First-principles data

Zr3N (10-10) in P6322, No. 182 by r²SCAN => surface energy 1.99 J/m2
NaC10NF14 (01-1) in P-1, No. 2 by r²SCAN => surface energy 0.03 J/m2
C15b Cu5Zr (100) by r²SCAN => surface energy 1.78 J/m2
Gd3BiO3 in C2/m, (20-1) surface by r²SCAN => surface energy 0.95 J/m2
Y2CoIn8 in P4/mmm, (111) surface by r²SCAN => surface energy 0.94 J/m2
AlSb (10-11) in P63/mmc, No. 194 by r²SCAN+rVV10 => surface energy 0.60 J/m2
InAuZr (210) in F-43m, No. 216 by r²SCAN => surface energy 1.76 J/m2
K2WO4 in C2/m, (001) surface by r²SCAN => surface energy 0.26 J/m2
Mo5SiB2 (112) in I4/mcm, No. 140 by r²SCAN => surface energy 2.90 J/m2
In2PdSr (010) in Cmcm, No. 63 by r²SCAN+rVV10 => surface energy 0.81 J/m2
scheelite WSrO4 (112) by r²SCAN => surface energy 0.64 J/m2
RuBaO4 (112) in I41/a, No. 88 by r²SCAN => surface energy 0.46 J/m2
wurtzite MgSe in P63mc, (10-10) surface by r²SCAN+rVV10 => surface energy 0.59 J/m2
Ga2Rh2Ba (001) in I4/mmm, No. 139 by r²SCAN => surface energy 0.85 J/m2
ordered W0.5Mo0.5 (021) in Cmmm, No. 65 by r²SCAN => surface energy 3.72 J/m2
Ho4GeSi3 in Pmm2, (100) surface by r²SCAN => surface energy 1.25 J/m2